Computed values

IrTi2Si5 (space group C222) by DFT-PBEsol → θ_D^el 491.8 K
Rh5W3 (space group Amm2) by hybrid DFT (HSE06) → θ_D^el 448.9 K